First-principles data

r²SCAN+D4 gives Ga₉Sb₇Se₉ [P3] a formation energy of -0.45 eV per atom. DFT-r2SCAN predicts that Sc4Ta3C7 [R-3m] has a formation energy of -0.75 eV per atom. DFT-r2SCAN predicts that ZrCu₂Si₂ [Cmcm] has a formation energy of -0.41 eV per atom. r²SCAN+rVV10 gives SrCuP [P6₃/mmc] a formation energy of -0.96 eV per atom. DFT-r2SCAN gives Ba₃Sc₂Te₂O₁₂ [Pn3̄m] a formation energy of -2.61 eV per atom. r²SCAN+D4 gives Li₃Ag₁₄GaBr₁₈ [P31m] a formation energy of -0.59 eV per atom. rev-vdW-DF2 gives Ta₂CTe₂ [R3̄m] a formation energy of -0.44 eV per atom. r²SCAN+rVV10 gives LiSn₂As₂ [R3̄m] a formation energy of -0.31 eV per atom.